{"formula": "In4PAs2Sb", "sg": "#156", "case": "V_In (q = 0) center (next to 3 As and 1 Sb), pure-element reservoirs, 32-atom supercell", "xc": "GGA-PBEsol", "remark": "doubtful", "energy of formation [eV]": 2.49}
{"formula": "Zn2Mg3O5", "sg": "#166", "case": "V_Zn (q = 0) center, pure-element reservoirs, 40-atom supercell", "xc": "GGA-PBE", "remark": "doubtful: it includes the strain energy of another functional's geometry", "energy of formation [eV]": 4.97}
{"formula": "Sn3SeTe2", "sg": "#164", "case": "V_Sn (q = 0) center (next to 6 Te), pure-element reservoirs, 24-atom supercell", "xc": "r²SCAN", "remark": "doubtful", "energy of formation [eV]": 0.42}
{"formula": "Hg2PBr", "sg": "#160", "case": "Br_P (q = 0) center, pure-element reservoirs, 28-atom supercell", "xc": "GGA-PBEsol", "energy of formation [eV]": -1.33}
{"formula": "gallium arsenide", "sg": "#119", "case": "Ga_i (q = 0) center, -3% biaxial (001) strain, 32-atom supercell, As-rich conditions", "xc": "MACE-MPA-0 (machine-learned potential)", "energy of formation [eV]": 3.13}
{"formula": "InGa3Se3S", "sg": "P3m1", "case": "neutral Ga interstitial, 32-atom cell, from the pure elements", "xc": "MACE-MPA-0+D3(BJ) (machine-learned potential)", "energy of formation [eV]": 0.52}
{"formula": "4H-tin disulfide", "case": "V_S (q = 0) center (site 1 of 2), in the sulfur-rich limit, using a cell of 24 atoms", "xc": "optB88-vdW", "energy of formation [eV]": 1.49}
{"formula": "platinum digermanide", "sg": "#58", "case": "Pt_Ge (q = 0) center, in the platinum-rich limit, using a cell of 24 atoms", "xc": "r²SCAN", "energy of formation [eV]": 0.33}
{"formula": "tetragonal lead titanate", "sg": "#99", "case": "Ti_i (q = 0) center, pure-element reservoirs, 30-atom supercell", "xc": "GGA-PBEsol", "energy of formation [eV]": 1.38}
{"formula": "ZnMg2STe2", "sg": "#156", "case": "O_i (q = 0) center, pure-element reservoirs, 24-atom supercell", "xc": "MACE-MPA-0+D3(BJ) (machine-learned potential)", "remark": "doubtful: the cells may differ in a second way, such as a distortion that only some of them made, so their differences needn't come from the stated change", "energy of formation [eV]": -2.61}
{"formula": "AlMoB MAB phase", "case": "Mo_Al (q = 0) center, pure-element reservoirs, 30-atom supercell", "xc": "r²SCAN", "energy of formation [eV]": 1.99}
{"formula": "Zn3MgO4", "sg": "#6", "case": "V_Zn (q = 0) center (site 2 of 3), pure-element reservoirs, 32-atom supercell", "xc": "PBE+D3(BJ)", "remark": "doubtful: it includes the strain energy of another functional's geometry", "energy of formation [eV]": 5.84}
{"formula": "BaAuInAs2", "sg": "P3m1", "case": "neutral Au-on-As antisite (3-fold site), 30-atom cell, from the pure elements", "xc": "SevenNet-l3i5 (machine-learned potential)", "energy of formation [eV]": 0.56}
{"formula": "Mg6Zn2BN", "sg": "P4/mmm", "case": "neutral B vacancy, 40-atom cell, from the pure elements", "xc": "r²SCAN+rVV10", "energy of formation [eV]": -1.86}
{"formula": "NbO2", "sg": "I41/a", "case": "neutral Nb vacancy, 24-atom cell, Nb-rich", "xc": "GGA-PBEsol", "energy of formation [eV]": 2.95}
{"formula": "AlGa3As4", "sg": "#156", "case": "Al_Ga (q = 0) center (site 2 of 3), pure-element reservoirs, 32-atom supercell", "xc": "optB88-vdW", "remark": "doubtful: it includes the strain energy of another functional's geometry", "energy of formation [eV]": -0.54}